Relaxed structures from a DFT study of the aqueous oxidation of the Si-Si bond of Si(SiH3)F2-SiH3 (a cluster model of silicon) by HO2⁻; no further explicit waters, multistep oxidation

They can include metastable forms and fragments. Learned potentials proposed many of the starting structures.

The reactants' complex (2 F, 7 H, 2 O and 3 Si atoms, charge -1, singlet), relaxed in B3LYP-D4 in a continuum of water:
14
pbc="F F F"
F -1.831 0.053 1.244
Si -0.411 0.649 0.7
F -0.392 2.069 1.551
Si 1.4 -0.565 1.577
Si -0.542 1.326 -1.543
O -1.684 -2.182 -1.017
O -0.439 -1.578 -0.502
H 0.898 -1.705 2.386
H 2.254 -1.078 0.477
H 2.234 0.304 2.451
H 0.643 0.806 -2.271
H -0.548 2.81 -1.654
H -1.777 0.798 -2.174
H 0.196 -1.705 -1.226

The products' complex (2 F, 7 H, 2 O and 3 Si atoms, charge -1, singlet), relaxed in B3LYP-D4 in a continuum of water:
14
pbc="F F F"
F 0.956 0.924 -0.887
Si 0.543 -0.524 -0.008
F 0.14 -2.007 0.838
Si -0.898 -1.246 -1.72
Si -0.29 1.991 1.496
O -0.079 0.378 1.265
O 2.181 -0.907 0.056
H -0.518 -2.599 -2.222
H -0.975 -0.358 -2.916
H -2.295 -1.381 -1.207
H 1 2.726 1.531
H -0.956 2.157 2.812
H -1.159 2.591 0.452
H 2.347 -1.746 0.51

An intermediate (2 F, 7 H, 2 O and 3 Si atoms, charge -1, singlet), relaxed in B3LYP-D4 in a continuum of water:
14
pbc="F F F"
F 2.585 0.399 1.038
Si 1.412 0.144 -0.118
F 2.176 0.83 -1.431
Si 1.636 -2.197 -0.57
Si -0.795 1.163 0.423
O -2.344 2.063 0.818
O -3.498 1.169 0.762
H 0.816 -2.586 -1.753
H 1.147 -3.009 0.582
H 3.041 -2.619 -0.846
H -0.142 2.497 0.648
H -1.292 0.723 -0.921
H -0.956 0.173 1.532
H -3.787 1.25 -0.164

An intermediate (2 F, 7 H, 2 O and 3 Si atoms, charge -1, singlet), relaxed in B3LYP-D4 in a continuum of water:
14
pbc="F F F"
F 1.937 -0.494 -0.696
Si 0.261 -0.453 -0.186
F 0.004 -1.886 -1.009
Si -0.157 1.454 -1.509
Si 1.047 -0.466 2.049
O -1.389 -0.534 0.523
O -2.433 -0.521 -0.507
H -0.393 1.097 -2.94
H -1.326 2.261 -1.063
H 1.018 2.375 -1.508
H 1.942 -1.641 2.266
H 1.883 0.746 2.29
H 0.02 -0.5 3.127
H -2.413 -1.438 -0.836

An intermediate (2 F, 7 H, 2 O and 3 Si atoms, charge -1, singlet), relaxed in B3LYP-D4 in a continuum of water:
14
pbc="F F F"
F -1.371 -1.865 0.313
Si -0.685 -0.433 -0.151
F -1.885 -0.119 -1.319
Si -1.184 1.459 1.143
Si 1.098 -0.567 -1.669
O 0.697 -0.869 1.334
O 1.696 0.182 1.099
H -2.662 1.671 1.161
H -0.595 2.67 0.508
H -0.725 1.393 2.553
H 0.584 -1.107 -2.966
H 1.663 0.771 -1.986
H 2.19 -1.477 -1.237
H 1.178 -1.709 1.217
